Q: What does ωB97M-V//ωB97X-D3(BJ) give for the gas-phase dissociation Ni(PH3)⁺ → Ni⁺ + PH3 (remark: not checked against measurements; unsure, as CCSD(T) disagrees)?
A: The fragmentation energy at 0 K is 2.34 eV.

Task: estimate the ωB97M-V//ωB97X-D3(BJ) result for the gas-phase dissociation CF3CF2CH3⁻ (much stretched) → CH3CF2 + CF3⁻ (parent molecule: 1,1,1,2,2-pentafluoropropane) (remark: not checked against measurements; the ion is at best metastable).
Answer: fragmentation energy at 0 K 1.41 eV

Q: What does ωB97M-V//ωB97X-D3(BJ) give for loss of I⁻ from gaseous CI₄⁻ to give CI₃ (remark: not checked against measurements)?
A: The fragmentation energy at 0 K is 0.69 eV.

Q: What does ωB97M-V//ωB97X-D3(BJ) give for the gas-phase unimolecular decomposition of the SnF₃Cl cation to SnF₃ + Cl⁺ (remark: not checked against measurements)?
A: The fragmentation energy at 0 K is 4.08 eV.

Q: What does ωB97M-V//ωB97X-D3(BJ) give for the gas-phase unimolecular decomposition of the AsOBr₃ cation to AsOBr₂ + Br⁺ (remark: not checked against measurements)?
A: The fragmentation energy at 0 K is 3.70 eV.

Q: What does ωB97M-V//ωB97X-D3(BJ) give for the gas-phase Cl-loss channel [MoO₂ClI]⁺ → [MoO₂I]⁺ + Cl (remark: not checked against measurements; includes a large, rough spin-orbit shift)?
A: The fragmentation energy at 0 K is 3.21 eV.

Q: What does ωB97M-V//ωB97X-D3(BJ) give for the reaction YCl₂(NCO)⁺(g) → YCl₂(g) + NCO⁺(g) (remark: not checked against measurements)?
A: The fragmentation energy at 0 K is 6.66 eV.

Task: estimate the ωB97M-V//ωB97X-D3(BJ) result for the gas-phase dissociation CHF2CN⁻ (much stretched) → CF2CN + H⁻ (parent molecule: difluoroacetonitrile) (remark: not checked against measurements; the ion is at best metastable; a dipole-bound anion wouldn't show in this basis).
Answer: fragmentation energy at 0 K 3.12 eV

Q: What does ωB97M-V//ωB97X-D3(BJ) give for the SiH₂I⁻ + Cl dissociation channel of isolated SiH₂ClI⁻ (remark: not checked against measurements)?
A: The fragmentation energy at 0 K is 3.14 eV.

Task: estimate the ωB97M-V//ωB97X-D3(BJ) result for the gas-phase dissociation MoO2Cl(OEt)⁺ → MoOCl(OEt)⁺ + O (remark: not checked against measurements; the ion is at best metastable).
Answer: fragmentation energy at 0 K 3.79 eV

Task: estimate the ωB97M-V//ωB97X-D3(BJ) result for the gas-phase dissociation Mo(OMe)4⁻ → Mo(OMe)3 + OCH3⁻ (remark: not checked against measurements; a ground state's spin is unsure).
Answer: fragmentation energy at 0 K 2.56 eV

Task: estimate the ωB97M-V//ωB97X-D3(BJ) result for the gas-phase unimolecular decomposition of the RuCl₂(OH) cation to the RuCl₂ cation and neutral OH (remark: not checked against measurements).
Answer: fragmentation energy at 0 K 2.90 eV

Q: What does ωB97M-V//ωB97X-D3(BJ) give for the gas-phase dissociation RuMeCl⁺ → RuMe + Cl⁺ (remark: not checked against measurements)?
A: The fragmentation energy at 0 K is 8.46 eV.

Task: estimate the ωB97M-V//ωB97X-D3(BJ) result for the gas-phase dissociation Y(EtCp)2⁻ → Y(EtCp)⁻ + EtCp (remark: not checked against measurements; spin-contaminated).
Answer: fragmentation energy at 0 K 4.05 eV

Q: What does ωB97M-V//ωB97X-D3(BJ) give for the gas-phase dissociation ZrCpH2⁻ → ZrH2 + Cp⁻ (remark: not checked against measurements)?
A: The fragmentation energy at 0 K is 3.58 eV.

Task: estimate the ωB97M-V//ωB97X-D3(BJ) result for the gas-phase dissociation HfCl3(NCO)⁻ → HfCl3⁻ + NCO (remark: not checked against measurements).
Answer: fragmentation energy at 0 K 5.28 eV

Task: estimate the ωB97M-V//ωB97X-D3(BJ) result for the gas-phase dissociation Ir(SiH3)⁺ (rearranged) → Ir⁺ + SiH3 (remark: not checked against measurements; a ground state's spin is unsure).
Answer: fragmentation energy at 0 K 4.81 eV

Task: estimate the ωB97M-V//ωB97X-D3(BJ) result for the gas-phase dissociation GaMeI2⁻ → GaI2 + CH3⁻ (remark: not checked against measurements).
Answer: fragmentation energy at 0 K 4.38 eV

Q: What does ωB97M-V//ωB97X-D3(BJ) give for the gas-phase dissociation GaBr3(NHMe2)⁻ → GaBr2(NHMe2) + Br⁻ (remark: not checked against measurements)?
A: The fragmentation energy at 0 K is 1.49 eV.

Q: What does ωB97M-V//ωB97X-D3(BJ) give for the gas-phase dissociation AlCl3(PMe3)⁺ → AlCl2(PMe3)⁺ + Cl (remark: not checked against measurements)?
A: The fragmentation energy at 0 K is 1.81 eV.

Task: estimate the ωB97M-V//ωB97X-D3(BJ) result for the gas-phase dissociation GeHBr3⁺ → GeBr3⁺ + H (remark: not checked against measurements).
Answer: fragmentation energy at 0 K 1.06 eV

Task: estimate the ωB97M-V//ωB97X-D3(BJ) result for the Ir(PF₃)⁻ + H dissociation channel of isolated IrH(PF₃)⁻ (remark: not checked against measurements; includes a large, rough spin-orbit shift; a ground state's spin is unsure).
Answer: fragmentation energy at 0 K 4.03 eV

Task: estimate the ωB97M-V//ωB97X-D3(BJ) result for the gas-phase dissociation SeCl(NHMe)⁺ → Se(NHMe)⁺ + Cl (remark: not checked against measurements).
Answer: fragmentation energy at 0 K 2.24 eV

Q: What does ωB97M-V//ωB97X-D3(BJ) give for the gas-phase dissociation GeHBr2⁻ → GeHBr + Br⁻ (remark: not checked against measurements)?
A: The fragmentation energy at 0 K is 1.82 eV.

Q: What does ωB97M-V//ωB97X-D3(BJ) give for the CrF₄⁻ + F dissociation channel of isolated CrF₅⁻ (remark: not checked against measurements; far from the other functionals)?
A: The fragmentation energy at 0 K is 3.28 eV.

Q: What does ωB97M-V//ωB97X-D3(BJ) give for the gas-phase dissociation TaCl4(acac)⁻ → TaCl4 + acac⁻ (acac: acetylacetonato) (remark: not checked against measurements)?
A: The fragmentation energy at 0 K is 3.77 eV.

Q: What does ωB97M-V//ωB97X-D3(BJ) give for the gas-phase dissociation InH2(hmds)⁻ → InH2 + hmds⁻ (hmds: bis(trimethylsilyl)amido) (remark: not checked against measurements)?
A: The fragmentation energy at 0 K is 1.79 eV.

Task: estimate the ωB97M-V//ωB97X-D3(BJ) result for the gas-phase dissociation Ta(O)H(OiPr)2⁻ → TaO(OiPr)2⁻ + H (remark: not checked against measurements; the ion is at best metastable; a dipole-bound anion wouldn't show in this basis).
Answer: fragmentation energy at 0 K 2.46 eV

Task: estimate the ωB97M-V//ωB97X-D3(BJ) result for the MoCl₄(OH)⁻ + Cl dissociation channel of isolated MoCl₅(OH)⁻ (remark: not checked against measurements; far from the other functionals).
Answer: fragmentation energy at 0 K 1.75 eV

Q: What does ωB97M-V//ωB97X-D3(BJ) give for the gas-phase dissociation Sn(OtBu)⁻ → Sn⁻ + OtBu (remark: not checked against measurements)?
A: The fragmentation energy at 0 K is 2.98 eV.

Q: What does ωB97M-V//ωB97X-D3(BJ) give for the gas-phase dissociation Si(O)HMe⁻ → Si(O)H + CH3⁻ (remark: not checked against measurements)?
A: The fragmentation energy at 0 K is 4.01 eV.

Task: estimate the ωB97M-V//ωB97X-D3(BJ) result for the ReCl₂⁻ + O dissociation channel of isolated ReOCl₂⁻ (remark: not checked against measurements).
Answer: fragmentation energy at 0 K 5.98 eV